Calculated properties

With r2SCAN ΔSCF, we obtain for a Zn atom (neighbours O at 1.80, 1.88 and 2.09 Å; nearest metal Ga at 2.83 Å; 2.53 Å from the defect) at an O vacancy (charge +2; the missing O was bonded to 1 In and 2 Zn; nearest metals In at 2.3 Å, Zn at 2.5 Å, Zn at 2.8 Å, Ga at 3.2 Å and Ga at 3.4 Å) in a-InGaZnO4 at a low density of 4.75 g/cm³ (remark: not checked against measurements; a learned potential made the glass; without the cell's charged background, about 0.2 eV higher per unit of positive charge) a XPS chemical shift ΔE_b of the Zn 2p level relative to its mean in the defect-free film of 1.62 eV.
With r2SCAN ΔSCF, we obtain for a Zn atom (neighbours O at 1.91, 1.92, 1.98 and 2.31 Å; nearest metal Ga at 2.78 Å; 2.52 Å from the defect) at an O vacancy (charge +2; the missing O was bonded to 1 Ga and 2 Zn; nearest metals Zn at 2.5 Å, Zn at 2.5 Å, Ga at 2.9 Å, Ga at 3.1 Å and Ga at 3.4 Å) in amorphous gallium-zinc oxide (1:2 Ga:Zn) (remark: not checked against measurements; a learned potential made the glass; includes a lasting rearrangement of the glass; without the cell's charged background, about 0.2 eV higher per unit of positive charge) a XPS chemical shift ΔE_b of the Zn 2p level relative to its mean in the defect-free film of 0.54 eV.
Calculations on a Zn atom (neighbours O at 1.91, 1.98, 1.98 and 2.34 Å; nearest metal Zn at 3.05 Å) in amorphous indium gallium zinc oxide with an atomic ratio of In:Ga:Zn = 5:1:6 (defect-free, quenched sample 2) with r2SCAN ΔSCF (remark: not checked against measurements; a learned potential made the glass) yield a XPS chemical shift ΔE_b of the Zn 2p level relative to its mean in the defect-free film of 0.36 eV.
With r2SCAN ΔSCF, we obtain for a Zn atom (neighbours O at 1.91, 1.94, 2.01 and 2.06 Å; nearest metal Zn at 2.66 Å) in amorphous indium-zinc oxide (1:3 In:Zn) (defect-free, quenched sample 3) (remark: not checked against measurements; a learned potential made the glass) a XPS chemical shift ΔE_b of the Zn 2p level relative to its mean in the defect-free film of -0.40 eV.
Calculations on a Zn atom (with a share of the trapped electrons; neighbours O at 1.88, 2.03 and 2.26 Å; nearest metal Zn at 2.45 Å; 1.56 Å from the defect) at an O vacancy (charge 0; the missing O was bonded to 1 In and 3 Zn; nearest metals Zn at 1.5 Å, Zn at 1.6 Å, In at 2.0 Å, Zn at 3.1 Å and Ga at 3.6 Å) in amorphous In-Ga-Zn oxide (In:Ga:Zn = 2:1:2) with LAK ΔSCF on r2SCAN geometries (remark: not checked against measurements; a learned potential made the glass) yield a XPS chemical shift ΔE_b of the Zn 2p level relative to its mean in the defect-free film of -0.02 eV.
With r2SCAN ΔSCF on HSE06 geometries, we obtain for a Zn atom (bonded to 1 F at 1.96 Å and 3 O at 2.02 to 2.04 Å; bonded to the added F; 2.3 Å into the amorphous InGa3Zn2O8 from the interface) at an O vacancy with added F (charge +1; 0.8 Å into the amorphous InGa3Zn2O8 from the interface) in a stack of amorphous HfO2 on amorphous InGa3Zn2O8 (remark: atoms' shifts narrowly missed their lab check; one small model of the interface; includes a wider rearrangement of the stack) a Zn 2p binding energy shift relative to the average inside the defect-free amorphous InGa3Zn2O8 of 0.65 eV.
With r2SCAN ΔSCF, we obtain for a Zn atom (neighbours O at 1.88, 1.88 and 1.94 Å; nearest metal Zn at 2.78 Å; 2.52 Å from the defect) at an O vacancy (charge +2; the missing O was bonded to 4 Zn; nearest metals Zn at 2.1 Å, Zn at 2.5 Å, Zn at 2.6 Å, Zn at 2.7 Å and Zn at 3.7 Å) in amorphous In-Zn oxide (In:Zn = 1:5) (remark: not checked against measurements; a learned potential made the glass; includes a lasting rearrangement of the glass; without the cell's charged background, about 0.2 eV higher per unit of positive charge) a XPS chemical shift ΔE_b of the Zn 2p level relative to its mean in the defect-free film of 0.89 eV.
Calculations on a Zn atom (neighbours O at 1.98, 2.00, 2.11, 2.14 and 2.24 Å; nearest metal Ga at 2.85 Å; 2.56 Å from the defect) at interstitial H (charge +1; as a hydroxyl; nearest metals Ga at 2.4 Å, In at 2.5 Å, Zn at 2.6 Å, In at 2.6 Å and Zn at 3.0 Å) in amorphous In-Ga-Zn oxide (In:Ga:Zn = 2:1:1) with LAK ΔSCF on r2SCAN geometries (remark: not checked against measurements; a learned potential made the glass; without the cell's charged background, about 0.2 eV higher per unit of positive charge) yield a XPS chemical shift ΔE_b of the Zn 2p level relative to its mean in the defect-free film of 0.20 eV.
With r2SCAN ΔSCF, we obtain for a Zn atom (with a share of the trapped electrons; neighbours O at 1.88 and 2.07 Å; nearest metal Zn at 2.54 Å; 4.51 Å from the defect) at interstitial H (charge -1; as a hydroxyl; nearest metals Zn at 2.4 Å, Zn at 2.4 Å, Zn at 2.6 Å, Zn at 2.6 Å and Zn at 3.3 Å) in amorphous gallium-zinc oxide (1:5 Ga:Zn) (remark: not checked against measurements; a learned potential made the glass; it may ionize in a larger cell; metals trap two of the electrons, and in HSE06 such forms are almost never as stable as charge +1; includes a lasting rearrangement of the glass; without the cell's charged background, about 0.2 eV higher per unit of positive charge) a XPS chemical shift ΔE_b of the Zn 2p level relative to its mean in the defect-free film of 0.23 eV.
With HSE06 ΔSCF on r2SCAN geometries, we obtain for a Pb(Zn) center in wurtzite ZnO (space group P63mc, No. 186) (charge +2, atom: Zn with 4 O at 1.93 to 2.07 Å, 3.3 Å from the defect) (remark: such values missed their lab check, which had only other elements) a Zn 2p core-level binding energy shift from the defect-free crystal of 1.02 eV.
With HSE06 ΔSCF on r2SCAN geometries, we obtain for the metal atom (of those within 4 Å) whose 1s level changes most at interstitial H (charge +1) in amorphous In-Ga-Zn oxide (In:Ga:Zn = 1:3:6) (remark: not checked against measurements; a learned potential made the glass; without the cell's charged background, about 0.2 eV higher per unit of positive charge; some sites aren't minima in HSE06; some sites include a lasting rearrangement of the glass) a Zn 2p core-level shift (CLS) averaged over 10 Zn sites and referenced to the mean Zn binding energy in the defect-free film of 0.36 eV, a lowest Zn 2p binding energy shift among 10 Zn sites with respect to the Zn average in the defect-free film of -0.28 eV, a Zn 2p binding energy minus its mean over Zn atoms in the defect-free film, highest of 10 sites where the atom in question is Zn of 1.22 eV, an avg. ΔBE(Zn 2p) (3 sites bonded to 3 O, vs. mean Zn BE of the defect-free film) of 0.74 eV and an avg. ΔBE(Zn 2p) (5 sites bonded to 4 O, vs. mean Zn BE of the defect-free film) of 0.39 eV.
With r2SCAN ΔSCF, we obtain for a Zn atom (neighbours O at 1.91, 1.92 and 2.00 Å; H at 1.69 Å; nearest metal In at 3.02 Å; 1.69 Å from the defect) at an O vacancy holding two H (charge 0; as two H on metals; the missing O was bonded to 3 In and 1 Zn; nearest metals In at 2.1 Å, Zn at 2.3 Å, In at 2.5 Å, In at 2.6 Å and Zn at 3.4 Å) in amorphous indium gallium zinc oxide with an atomic ratio of In:Ga:Zn = 1:1:2 (remark: not checked against measurements; a learned potential made the glass; includes a lasting rearrangement of the glass) a XPS chemical shift ΔE_b of the Zn 2p level relative to its mean in the defect-free film of 0.48 eV.
With r2SCAN ΔSCF, we obtain for a Zn atom (neighbours O at 1.91, 1.91 and 1.99 Å; nearest metal Zn at 2.91 Å; 3.92 Å from the defect) at an O vacancy (charge +2; the missing O was bonded to 2 In, 1 Ga and 1 Zn; nearest metals In at 1.9 Å, Zn at 2.0 Å, Ga at 2.4 Å, In at 2.6 Å and Zn at 3.2 Å) in amorphous In-Ga-Zn oxide (In:Ga:Zn = 1:1:4) (remark: not checked against measurements; a learned potential made the glass; without the cell's charged background, about 0.2 eV higher per unit of positive charge) a XPS chemical shift ΔE_b of the Zn 2p level relative to its mean in the defect-free film of 0.72 eV.
Calculations on a Zn atom (with a share of the trapped electrons; neighbours O at 1.97, 2.02 and 2.04 Å; nearest metal Zn at 2.51 Å; 1.67 Å from the defect) at an O vacancy (charge 0; the missing O was bonded to 2 In and 2 Zn; nearest metals Zn at 1.7 Å, Zn at 1.8 Å, In at 2.4 Å, In at 2.7 Å and Zn at 2.7 Å) in amorphous indium gallium zinc oxide with an atomic ratio of In:Ga:Zn = 5:1:3 with r2SCAN ΔSCF (remark: not checked against measurements; a learned potential made the glass) yield a XPS chemical shift ΔE_b of the Zn 2p level relative to its mean in the defect-free film of 0.08 eV.
Calculations on a Zn atom (neighbours O at 1.93, 1.97, 2.05 and 2.05 Å; nearest metal Ga at 3.16 Å; 2.48 Å from the defect) at interstitial H (charge +1; as a hydroxyl; nearest metals Zn at 2.4 Å, Zn at 2.5 Å, Zn at 2.6 Å, In at 2.8 Å and In at 3.6 Å) in amorphous In-Ga-Zn oxide (In:Ga:Zn = 4:2:3) with HSE06 ΔSCF on r2SCAN geometries (remark: not checked against measurements; a learned potential made the glass; includes a lasting rearrangement of the glass; without the cell's charged background, about 0.2 eV higher per unit of positive charge) yield a XPS chemical shift ΔE_b of the Zn 2p level relative to its mean in the defect-free film of 0.25 eV.
Calculations on a Zn atom (neighbours O at 1.96, 2.01 and 2.04 Å; H at 1.69 Å; nearest metal In at 3.10 Å; 1.69 Å from the defect) at an O vacancy holding two H (charge 0; as two H on metals; the missing O was bonded to 2 In and 2 Zn; nearest metals Zn at 1.9 Å, In at 2.2 Å, Zn at 2.5 Å, In at 2.5 Å and Zn at 3.0 Å) in amorphous indium gallium zinc oxide with an atomic ratio of In:Ga:Zn = 3:1:1 with LAK ΔSCF on r2SCAN geometries (remark: not checked against measurements; a learned potential made the glass) yield a XPS chemical shift ΔE_b of the Zn 2p level relative to its mean in the defect-free film of -0.02 eV.
Calculations on a Zn atom (with a share of the trapped electrons; neighbours O at 2.00, 2.02 and 2.14 Å; nearest metal Ga at 2.45 Å; 2.73 Å from the defect) at interstitial H (charge -1; as a hydroxyl; nearest metals Ga at 2.5 Å, Ga at 2.6 Å, Ga at 2.6 Å, Ga at 2.6 Å and In at 2.6 Å) in amorphous indium gallium zinc oxide with an atomic ratio of In:Ga:Zn = 1:2:1 with LAK ΔSCF on r2SCAN geometries (remark: not checked against measurements; a learned potential made the glass; metals trap two of the electrons, and in HSE06 such forms are almost never as stable as charge +1; without the cell's charged background, about 0.2 eV higher per unit of positive charge) yield a XPS chemical shift ΔE_b of the Zn 2p level relative to its mean in the defect-free film of -0.34 eV.
With LAK ΔSCF on r2SCAN geometries, we obtain for a Zn atom (neighbours O at 1.94, 1.99, 2.03 and 2.03 Å; nearest metal Ga at 3.02 Å; 2.9 Å from the defect) at an O vacancy (charge +2; the missing O was bonded to 3 In and 1 Ga; nearest metals Ga at 2.1 Å, In at 2.3 Å, In at 2.4 Å, In at 2.8 Å and Zn at 2.9 Å) in amorphous indium gallium zinc oxide with an atomic ratio of In:Ga:Zn = 3:2:1 (remark: not checked against measurements; a learned potential made the glass; includes a lasting rearrangement of the glass; without the cell's charged background, about 0.2 eV higher per unit of positive charge) a XPS chemical shift ΔE_b of the Zn 2p level relative to its mean in the defect-free film of -0.01 eV.
Calculations on a Zn atom (neighbours O at 1.90, 1.91, 1.91 and 2.35 Å; nearest metal Ga at 2.87 Å; 2.34 Å from the defect) at interstitial H (charge +1; as a hydroxyl; nearest metals Zn at 2.3 Å, Zn at 2.4 Å, Zn at 2.5 Å, Zn at 2.8 Å and Zn at 3.2 Å) in amorphous gallium-zinc oxide (1:1 Ga:Zn) with LAK ΔSCF on r2SCAN geometries (remark: not checked against measurements; a learned potential made the glass; without the cell's charged background, about 0.2 eV higher per unit of positive charge) yield a XPS chemical shift ΔE_b of the Zn 2p level relative to its mean in the defect-free film of -0.18 eV.